Calculated properties

Q: What does r²SCAN+rVV10 give for VCsSe2 in C2/c, monoclinic?
A: The net moment is 0.50 μB per atom.

Q: What does HISS give for the (100) Fe2YbGe2 surface in I4/mmm, tetragonal (film thickness 5.8 Å) (remark: doubtful: it includes the strain energy of another functional's geometry)?
A: The surface energy is 1.13 J/m².

Task: estimate the GGA-PBEsol result for the (110) RhNbSb surface in F-43m, cubic (film thickness 10.9 Å).
Answer: surface energy 1.19 J/m²

Q: What does GGA-PBEsol give for the (110) surface of BaTiV2O8 in C2/m (4.7 Å film)?
A: The mean distance to the nearest neighbour is 1.801 Å, the distance between the film's outermost nuclei is 3.144 Å and the shortest distance between two atoms is 1.643 Å.

Q: What does r²SCAN give for the (111) RhCa2 surface in Fm-3m, cubic (film thickness 15.7 Å)?
A: The surface energy is 0.58 J/m².

Q: What does r²SCAN give for a neutral Tl-on-Ag antisite in Na2AgTlF6 in R3 (40-atom cell)?
A: The calculated gap between filled and empty levels is 1.737 eV.

Task: estimate the MACE-MPA-0 (machine-learned potential) result for RbCrVCl6 in P312.
Answer: bulk modulus 15 GPa

Task: estimate the r²SCAN result for a neutral missing silicon atom (next to 3 Hf and 3 Mo) in MoHf3C2Si2 in P3m1, trigonal (32 atoms/cell).
Answer: mean outward shift of the defect site's first shell of neighbours 0.045 Å and largest shift of a host atom 0.103 Å